Computed values

crystal, space group, theory, remark, formation energy from the elements [eV atom⁻¹]
monoclinic TiWGe2Si2, C2, rSCAN, doubtful: it includes the strain energy of another functional's geometry, -0.22
NiPdSi2, P21, PET-OMat-S (machine-learned potential), -, -0.34